Calculated properties

Calculations on the point defect P_i in orthorhombic silver indium sulfide with r²SCAN, against HSE06's band edges yield a donor ionization energy ΔED from the conduction band edge of 0.92 eV, an acceptor ionization energy ΔEA from the valence band edge of 1.43 eV and a trap depth of the deepest defect level, relative to the nearest band edge of 0.69 eV.
Calculations on the point defect Cr_Al in ordered CuAlSe1.5S0.5 (#5) with r²SCAN, against HSE06's band edges yield a donor ionization energy ΔED from the conduction band edge of 1.77 eV, an acceptor ionization energy ΔEA from the valence band edge of 1.38 eV, a trap depth of the deepest defect level, relative to the nearest band edge of 1.08 eV, a defect luminescence band maximum of 1.26 eV and a classical capture barrier of 3.16 eV.
With r²SCAN+rVV10, against HSE06's band edges, we obtain for the point defect Cr_Cu in ordered CuGaTe1.5S0.5 (#5) a donor ionization energy ΔED from the conduction band edge of 1.00 eV, a trap depth of the deepest defect level, relative to the nearest band edge of 0.47 eV, a defect luminescence band maximum of 0.90 eV and a classical capture barrier of 1.92 eV.
With r²SCAN+rVV10, against HSE06's band edges, we obtain for Ni on Sb's site in Sb8Se9S3 (P-1) a donor ionization energy ΔED from the conduction band edge of 1.39 eV, an acceptor ionization energy ΔEA from the valence band edge of 0.39 eV, a trap depth of the deepest defect level, relative to the nearest band edge of 0.39 eV, a defect luminescence band maximum of 0.67 eV and a classical capture barrier of 0.27 eV.